Computed values

a-SiO2 with an OH site density of 4.1 sites/nm², reaction O-H* + Hf(OiPr)4 → O-Hf(OiPr)3* + iPrOH (Hf(OiPr)4 = tetraisopropoxohafnium) at a full inhibitor layer of bis(dimethylamino)dimethylsilane (bound by SiMe2(NMe2)2 + H* → SiC4H12N* + C2H7N; 2.1 per nm²), lateral cell area 1.45 nm², under 10 Pa of gas; transition-state theory on rev-vdW-DF2//r²SCAN+rVV10 (remark: not checked against measurements; an unconfirmed saddle; one patch of a glass that a learned potential made; the slab has a lower form; with estimated vibrations); Arrhenius activation energy of the reaction from the adsorbed state (250 °C): 0.99 eV; log10 of the rate constant of the reaction from the adsorbed state in s⁻¹ (250 °C): 3.6; log10 of the reverse rate constant in s⁻¹ (250 °C): 7.0; log10 of the reaction probability per collision (250 °C): -10.1
the reaction CH3N* → CH2N* + H* on Ru(10-15); optB88-vdW//rev-vdW-DF2 (remark: the same calculation in rev-vdW-DF2 missed its lab check); activation barrier from the adsorbed reactant: 0.67 eV
aqueous-phase hydrolysis of the Si-C linkage by H3O⁺ in the SiF3-CH3 cluster representing a low-κ organosilicate dielectric, no further explicit waters, etchant at 1 mol/L, direct path with no adduct; PBE0-D3(BJ)/SMD//B3LYP-D4 (remark: this method missed its lab check; with so few waters the separated reactants lie too high, so the etchant seems too reactive); Gibbs energy of the reactant complex relative to the separated reactants (25 °C): 24.2 kJ/mol; Gibbs energy of the transition state relative to the separated reactants (Si-O forms, Si-C breaks and H transfer, 25 °C): 183.7 kJ/mol; Gibbs energy of the product complex relative to the separated reactants (25 °C): 49.6 kJ/mol
m-HfO2, H_{i}-H_{i} pair, charge -1, spin 1/2, about Ci symmetry, nucleus: H with 1 H at 0.84 Å and 2 Hf at 2.05 to 2.48 Å, part of the defect and with the most spin, mean of 2 alike; HSE06 (remark: this charge is never the stable one); isotropic ¹H hyperfine coupling a: 137 MHz; axial ¹H hyperfine coupling b (A∥ = a + 2b): 14.2 MHz; net spin on the atom (in its Voronoi cell): 0.210 electrons; net s spin on the atom (in its PAW sphere): 0.035 electrons; net p spin on the atom (in its PAW sphere): 0.007 electrons